Within rev-vdW-DF2, the reaction ZrF* + H* → Zr* + HF* on Al-terminated D023-ZrAl3(110) (remark: the saddle is only one stage's, and another may be higher; DFT didn't follow the whole path) is found to have a Zr-F distance in the transition state (breaking bond) of 4.09 Å, a F-H distance in the transition state (forming bond) of 0.98 Å, a magnitude of the transition state's imaginary frequency (rigid slab) of 55 cm-1, a net Bader charge on the adsorbate in the transition state of 0.37 e and a zero-point correction to the forward barrier of 0.05 eV.